crystal	symmetry	theory	mean electron mass [m_e]
In$_2$Se$_4$Te	I4/m	r2SCAN+rVV10	0.24
Ag2ZnMnO4	P2/m	r2SCAN+U	1.50